monoclinic HfO2, F in an interstitial position, total magnetic moment 1 μB for q = 0 and 0 μB for q = -1, metastable configuration at q = -1 by DFT-r2SCAN (remark: from an extrapolated curve; such values missed their lab check) => ΔE_rel at q = 0, initial geometry q = -1 1.25 eV, Huang–Rhys factor for lattice relaxation after the charge-state change -1 → 0, evaluated in charge state 0 42
amorphous gallium zinc oxide with an atomic Ga:Zn ratio of 1:2, O atom (neighbours Ga at 1.84 Å (which has 4 O), Zn at 1.87 Å (4 O), Zn at 1.99 Å (4 O); 2.63 Å from the defect) at an O vacancy (charge +2; the missing O was bonded to 1 Ga and 2 Zn; nearest metals Zn at 2.1 Å, Ga at 2.5 Å, Zn at 2.5 Å, Ga at 2.6 Å and Ga at 3.7 Å) by LAK on r²SCAN geometries (remark: such values missed their lab check; a learned potential made the glass) => electric quadrupole coupling constant C_Q of the O-17 nucleus 5.08 MHz, quadrupolar asymmetry 0.42
molecular O2 interstitial defect in a-InGaZnO4 cooled at a rate of 270 K ps⁻¹, adjacent to a void, where the charge 0 state is a triplet O2 molecule with no metal bound to either O, Fermi energy at the conduction band edge, relative to gaseous O2 by DFT-HSE06 (remark: a learned potential made the glass; not checked against measurements, and a related check on crystals missed; without dispersion; one site in one model) => defect formation energy E^f[X^q] for q = 0 0.15 eV, defect formation energy E^f[X^q] for q = -1 -0.09 eV, defect formation energy E^f[X^q] for q = -2 -0.32 eV
elementary step cyclo[C(CH2CH2)CH(O)CHCHCHCH]* → cyclo[C(CH2CH)CH(O)CHCHCHCH]* + H* on the Ru(10-11) surface by RPBE//rev-vdW-DF2 (remark: not checked against measurements) => reaction energy at infinite separation of the adsorbed species -0.28 eV
gaseous RuCl4⁻, anion of: ruthenium tetrachloride by ωB97M-V//ωB97X-D3(BJ) => spin degeneracy of the electronic ground state 4
gaseous Ir(thd)(chd), chd: 1,3-cyclohexadiene, thd: 2,2,6,6-tetramethyl-3,5-heptanedionato by ωB97M-V//PBE0-D3(BJ) => ground-spin-state multiplicity 1
perovskite SrTiO3 with 1 Ti replaced by Y and 1 O by F in a supercell of 8 formula units, lowest-energy configuration found, zero stress, space group P1, pseudocubic axes a ≤ b ≤ c, single-domain response at 0 K and constant strain by DFT-PBEsol (remark: the same calculation in r2SCAN+rVV10 missed its lab check; the cell is polar, so this may be a frozen ferroelectric's response; omits the quantum motion that keeps real SrTiO3 non-polar) => mean zero-frequency dielectric permittivity ε(0) 56.8, static relative permittivity along the a axis 67.3, b-axis static dielectric constant 57.7, c-axis static κ 45.2
amorphous In-Ga-Zn oxide (In:Ga:Zn = 1:4:1), O atom (neighbours Ga at 1.86 Å (which has 4 O), Ga at 2.02 Å (6 O), Ga at 2.13 Å (5 O), Ga at 2.20 Å (4 O); 2.82 Å from the defect) at an O vacancy holding two H (charge 0; as two H on metals; the missing O was bonded to 1 In and 2 Ga; nearest metals Ga at 2.1 Å, Ga at 2.4 Å, In at 2.5 Å, Ga at 2.9 Å and Ga at 3.3 Å) by HSE06 ΔSCF on r²SCAN geometries (remark: not checked against measurements; a learned potential made the glass) => ΔEB(O 1s) with respect to the pristine-film O average -0.12 eV
gallium-doped tetragonal Hf0.5Zr0.5O2 (space group P42/nmc) with Ga on 6.25% of its cation sites and compensating vacancies on 1.56% of its O sites, in-plane lattice fixed to the polar phase's (111) plane at -1% biaxial strain, most stable orientation of this phase, one Hf15Zr15Ga2O63 special quasirandom structure by r²SCAN+rVV10 (remark: not checked against measurements; the tetragonal cell is distorted, and is tetragonal only on average) => one third of the trace of the optical dielectric tensor 4.85
Cu (Fm-3m), one sulfur atom captured by a single vacancy, exposed to H2S and H2 at 1 bar each, equilibrium vacancy population, compound formation suppressed by PBEsol on rescaled r²SCAN geometries (remark: not checked against measurements) => log₁₀ ceq (dissolved S atoms per host atom, T = 100 °C) -11.2, log₁₀ ceq (dissolved S atoms per host atom, T = 400 °C) -6.8, log₁₀ ceq (dissolved S atoms per host atom, T = 800 °C) -4.6
amorphous SiO2 with 4.1 F/nm², ligand transfer F* + HCl → Cl* + HF, which hands Cl to a top Si atom (originally bonded to 3 O and 1 F), 1.45 nm² supercell by transition-state theory on ωB97M-V//r²SCAN+rVV10 with a CCSD(T) cluster correction (remark: r2SCAN+rVV10 missed its lab check on barriers; one patch of a glass that a learned potential made) => log10(rate/s⁻¹) per free site, from the gas at 1 Torr and 150 °C -20.1, log10(rate/s⁻¹) per free site, from the gas at 1 Torr and 250 °C -15.7, log10(rate/s⁻¹) per free site, from the gas at 1 Torr and 350 °C -12.7, log10 of the first-order rate constant in s⁻¹ for reaction of the adsorbed reactant at 150 °C -13.6, log10 of the first-order rate constant in s⁻¹ for reaction of the adsorbed reactant at 250 °C -8.8, log10 of the first-order rate constant in s⁻¹ for reaction of the adsorbed reactant at 350 °C -5.5
wurtzite ZnO with Mg on 16.7% of the cation sites, (0001) film at -3% biaxial strain, one quasi-random Zn40Mg8O48 cell, uniform polarization reversal through the layered hexagonal structure by DFT-PBEsol => half of the polarisation reversal 2P_s along the c-axis 97.4 μC cm⁻²